Computed values

Calculations on NiNa2Mn2O6 (R3) with B1WC yield a calculated band gap of 3.0 eV.